Computed values

r2SCAN+U run on CaFe2F10 (Pc) finished: conduction-band density-of-states effective mass = 11 m_0, NC (300 K) = 8.9e+20 cm^-3, energy difference from the first conduction band to the next with the same spin = 0.05 eV, effective mass (holes) = 3.1 m_0, hole DOS effective mass = 9.1 m_0, effective density of states in the valence band at 300 K = 6.9e+20 cm^-3
r2SCAN+rVV10 run on EuY2Se4 (Pnma) finished: conduction-band density-of-states effective mass = 0.70 m_0, NC (300 K) = 1.5e+19 cm^-3, energy difference from the first conduction band to the next with the same spin = 0.23 eV, hole DOS effective mass = 43 m_0, effective density of states in the valence band at 300 K = 7.1e+21 cm^-3, energy separation to the next valence band of the same spin = 0.00 eV
r2SCAN meta-GGA run on CsTmMo2O8 (P-3m1) finished: conduction-band density-of-states effective mass = 2.6 m_0, NC (300 K) = 1e+20 cm^-3, energy separation between the two lowest conduction bands = 0.00 eV, effective mass (holes) = 4.3 m_0, hole DOS effective mass = 12 m_0, effective density of states in the valence band at 300 K = 1.1e+21 cm^-3
r2SCAN+rVV10 run on Cs4ScPu3S8 (R-3m) finished: conduction-band density-of-states effective mass = 13 m_0, NC (300 K) = 1.1e+21 cm^-3, energy difference from the first conduction band to the next with the same spin = 0.00 eV, separation between the spin-up and spin-down conduction band minima = 0.28 eV, effective mass (holes) = 42 m_0, hole DOS effective mass = 12 m_0
r2SCAN+rVV10 run on Cs2AgAcCl6 (Fm-3m) finished: conduction-band density-of-states effective mass = 0.38 m_0, NC (300 K) = 6e+18 cm^-3, energy separation between the two lowest conduction bands = 0.73 eV, effective mass (holes) = 1.1 m_0, hole DOS effective mass = 8.7 m_0, effective density of states in the valence band at 300 K = 6.4e+20 cm^-3
r2SCAN meta-GGA run on Ca2CuZn2P3 (P63/mmc) finished: conduction-band density-of-states effective mass = 1.4 m_0, NC (300 K) = 4.3e+19 cm^-3, energy separation between the two lowest conduction bands = 0.00 eV, effective mass (holes) = 0.33 m_0, hole DOS effective mass = 0.72 m_0, effective density of states in the valence band at 300 K = 1.5e+19 cm^-3
r2SCAN meta-GGA run on AlAm3O6 (Cmc2_1) finished: conduction-band density-of-states effective mass = 15 m_0, NC (300 K) = 1.4e+21 cm^-3, energy difference from the first conduction band to the next with the same spin = 0.00 eV, separation between the spin-up and spin-down conduction band minima = 1.74 eV, effective mass (holes) = 3.5 m_0, hole DOS effective mass = 2.1 m_0
r2SCAN+U+rVV10 run on kremersite ((NH4)2FeCl5·H2O) finished: conduction-band density-of-states effective mass = 25 m_0, NC (300 K) = 3.2e+21 cm^-3, energy difference from the first conduction band to the next with the same spin = 0.00 eV, effective mass (holes) = 2.2 m_0, hole DOS effective mass = 7.6 m_0, effective density of states in the valence band at 300 K = 5.2e+20 cm^-3
r2SCAN+rVV10 run on CsNaHgSe2 (Cmme) finished: conduction-band density-of-states effective mass = 0.39 m_0, NC (300 K) = 6.2e+18 cm^-3, energy separation between the two lowest conduction bands = 0.52 eV, effective mass (holes) = 1.7 m_0, hole DOS effective mass = 4.3 m_0, effective density of states in the valence band at 300 K = 2.2e+20 cm^-3
r2SCAN+rVV10 run on WMo2S6 (P3m1) finished: conduction-band density-of-states effective mass = 3.0 m_0, NC (300 K) = 1.3e+20 cm^-3, energy separation between the two lowest conduction bands = 0.00 eV, effective mass (holes) = 0.89 m_0, hole DOS effective mass = 0.83 m_0, effective density of states in the valence band at 300 K = 1.9e+19 cm^-3
r2SCAN meta-GGA run on CsHS2O7 (P-1) finished: conduction-band density-of-states effective mass = 0.59 m_0, NC (300 K) = 1.1e+19 cm^-3, energy separation between the two lowest conduction bands = 1.07 eV, effective mass (holes) = 14 m_0, hole DOS effective mass = 13 m_0, effective density of states in the valence band at 300 K = 1.1e+21 cm^-3
r2SCAN meta-GGA run on Tl3ThF7 (Cm) finished: conduction-band density-of-states effective mass = 1.8 m_0, NC (300 K) = 6.1e+19 cm^-3, energy separation between the two lowest conduction bands = 0.54 eV, effective mass (holes) = 3.6 m_0, hole DOS effective mass = 6.7 m_0, effective density of states in the valence band at 300 K = 4.4e+20 cm^-3